First-principles data

Calculations on the (11-20) surface of LiAuSn in P63/mmc (4.7 Å film) with PBE yield an average nearest-neighbour interatomic distance of 2.769 Å, a slab thickness between the outermost nuclei of 2.809 Å and a shortest interatomic distance of 2.729 Å.